When Hf4GaSi (I422, no. 97) is calculated with HSE06, the D(E) averaged from about 0.4 eV below to about 0.4 eV above EF is 0.532 states/eV per atom. When ZrTi4NbN6 (P3m1) is calculated with HSE12, the D(E) averaged from about 0.4 eV below to about 0.4 eV above EF is 0.302 states/eV per atom. When Ca2Zn4Si3Ge (Amm2, no. 38) is calculated with r²SCAN, the D(E) averaged from about 0.4 eV below to about 0.4 eV above EF is 0.203 states/eV per atom and the maximum phonon frequency at Γ (simulation cell) is 441.2 cm^-1. When TaVSe5 (P-1, no. 2) is calculated with LDA, the D(E) averaged from about 0.4 eV below to about 0.4 eV above EF is 0.581 states/eV per atom. When CdPbGeO4 (Pmc21, no. 26) (under biaxial strain of +1.6% in the (100) plane, other dimensions fixed) is calculated with LAK, the D(E) averaged from about 0.4 eV below to about 0.4 eV above EF is 0.111 states/eV per atom. We ran HSE06 on Cu3Si (tricopper silicide) (P2/m, no. 10) (same cell size and shape as Pt3Si) and found that its D(E) averaged from about 0.4 eV below to about 0.4 eV above EF is 0.281 states/eV per atom. We ran HSEsol on YNi4Sn (Cmmm, no. 65) and found that its D(E) averaged from about 0.4 eV below to about 0.4 eV above EF is 0.496 states/eV per atom. When NiInSn (Ima2) is calculated with PBEsol, the D(E) averaged from about 0.4 eV below to about 0.4 eV above EF is 0.430 states/eV per atom and the maximum phonon frequency at Γ (simulation cell) is 207.7 cm^-1. We ran PBEsol on Ti3Co6Ni2Pt (C2/m, no. 12) and found that its D(E) averaged from about 0.4 eV below to about 0.4 eV above EF is 1.006 states/eV per atom, its spin polarization near the Fermi level is -41.02 %, its maximum phonon frequency at Γ (simulation cell) is 304.3 cm^-1, its maximum site-projected spin moment is 0.924 Bohr magnetons and its mixing energy relative to TiCo2Pt and TiCo2Ni in the P4/mmm structure is 12.50 meV/atom. We ran HSE06 on Co2VSi3 (P-4m2, no. 115) and found that its D(E) averaged from about 0.4 eV below to about 0.4 eV above EF is 0.291 states/eV per atom. When TiNb2Al9 (Fmmm, no. 69) (at 7.5 gigapascals) is calculated with r2SCAN+SOC, the D(E) averaged from about 0.4 eV below to about 0.4 eV above EF is 0.257 states/eV per atom. We ran vdW-DF on HfScTi2P2 (P4mm, no. 99) and found that its D(E) averaged from about 0.4 eV below to about 0.4 eV above EF is 0.605 states/eV per atom. When SrCaP (P2/m, no. 10) is calculated with r2SCAN+rVV10, the D(E) averaged from about 0.4 eV below to about 0.4 eV above EF is 0.454 states/eV per atom and the mixing energy relative to Sr2P and Ca2P in the R-3m structure is 2.443 meV/atom. When Ag3SbO4 (P-43n, no. 218) ([110] axis strained uniaxially by -2%) is calculated with PBEsol, the D(E) averaged from about 0.4 eV below to about 0.4 eV above EF is 0.397 states/eV per atom, the strain-induced change in total energy is 0.445 meV/atom and the axial stress under uniaxial loading (tensile positive) is -0.529 GPa. When SnGeC (P3m1) is calculated with vdW-DF3-opt2, the D(E) averaged from about 0.4 eV below to about 0.4 eV above EF is 0.313 states/eV per atom. We ran r²SCAN on AlGa2PSb2 (Cm) and found that its D(E) averaged from about 0.4 eV below to about 0.4 eV above EF is 0.046 states/eV per atom and its maximum phonon frequency at Γ (simulation cell) is 351.7 cm^-1. When Sc6As3TeSe2 (C2/m, no. 12) is calculated with PBEsol, the D(E) averaged from about 0.4 eV below to about 0.4 eV above EF is 0.425 states/eV per atom, the isotropic shear modulus μ (Hill approximation) is 53.63 GPa, the Young's modulus (Voigt–Reuss–Hill average) is 133.1 GPa, the maximum phonon frequency at Γ (simulation cell) is 282.1 cm^-1, the mixing energy relative to Sc2AsSe and Sc2AsTe in the R-3m structure is 12.63 meV/atom and the VRH Poisson's ratio is 0.241. When Sc4TiVNi6 (C2/m, no. 12) (at 5 gigapascals) is calculated with HISS, the D(E) averaged from about 0.4 eV below to about 0.4 eV above EF is 0.392 states/eV per atom. We ran r²SCAN on K2AuBrCl3 (Amm2) (remark: doubtful: a missing or small moment may come from starting with too little spin, or none) and found that its D(E) averaged from about 0.4 eV below to about 0.4 eV above EF is 0.329 states/eV per atom. We ran r²SCAN on HfTi5Mo2Ga4 (C2/m, no. 12) (+1.6% isotropic strain within the (001) plane) and found that its D(E) averaged from about 0.4 eV below to about 0.4 eV above EF is 0.546 states/eV per atom, its strain-induced change in total energy is 6.797 meV/atom and its average in-plane stress (tensile positive) is 4.129 GPa. When 1T-chromium disulfide is calculated with r²SCAN, the D(E) averaged from about 0.4 eV below to about 0.4 eV above EF is 0.540 states/eV per atom, the spin polarization near the Fermi level is 70.90 % and the maximum site-projected spin moment is 2.544 Bohr magnetons. When Ti8Fe3Ni (P422) (on the lattice of Zr8Fe3Ni) is calculated with HSEsol, the D(E) averaged from about 0.4 eV below to about 0.4 eV above EF is 0.791 states/eV per atom. We ran r²SCAN on ordered ScAl0.5Ga0.5 (Amm2, no. 38) and found that its D(E) averaged from about 0.4 eV below to about 0.4 eV above EF is 0.832 states/eV per atom and its maximum phonon frequency at Γ (simulation cell) is 337.5 cm^-1. When Ti3RuZnCd (I4/mmm, no. 139) is calculated with HSE06, the D(E) averaged from about 0.4 eV below to about 0.4 eV above EF is 0.482 states/eV per atom, the isotropic shear modulus μ (Hill approximation) is 61.60 GPa, the Young's modulus (Voigt–Reuss–Hill average) is 161.2 GPa, the maximum phonon frequency at Γ (simulation cell) is 302.7 cm^-1, the VRH Poisson's ratio is 0.309 and the aggregate compressional wave velocity VP is 5.524 km s⁻¹. We ran LAK on Ca3W2N6 (I4/mmm, no. 139) and found that its D(E) averaged from about 0.4 eV below to about 0.4 eV above EF is 0.069 states/eV per atom. We ran r²SCAN on Sr4PN3 (Cm) and found that its D(E) averaged from about 0.4 eV below to about 0.4 eV above EF is 0.522 states/eV per atom and its maximum phonon frequency at Γ (simulation cell) is 1542 cm^-1. We ran TPSS on ZrSnPt6 (Fm-3m, no. 225) and found that its D(E) averaged from about 0.4 eV below to about 0.4 eV above EF is 0.281 states/eV per atom. We ran r2SCAN+rVV10 on Co2MnNiB2 (Fmm2, no. 42) and found that its D(E) averaged from about 0.4 eV below to about 0.4 eV above EF is 0.365 states/eV per atom, its spin polarization near the Fermi level is -31.33 %, its maximum site-projected spin moment is 3.164 Bohr magnetons and its mixing energy relative to CoNiB and CoMnB in the Fmmm structure is -81.75 meV/atom. We ran HSE06 on Pd2CuSn (Fmmm, no. 69) and found that its D(E) averaged from about 0.4 eV below to about 0.4 eV above EF is 0.326 states/eV per atom. When Cd3Zn3O2Te4 (Cm, no. 8) is calculated with PBEsol, the D(E) averaged from about 0.4 eV below to about 0.4 eV above EF is 0.165 states/eV per atom. When Sr4P3N (Cm, no. 8) is calculated with r²SCAN, the D(E) averaged from about 0.4 eV below to about 0.4 eV above EF is 0.455 states/eV per atom and the maximum phonon frequency at Γ (simulation cell) is 998.7 cm^-1. When PtPdTe3Se (Cm) is calculated with HSE06+D3(BJ), the D(E) averaged from about 0.4 eV below to about 0.4 eV above EF is 0.350 states/eV per atom.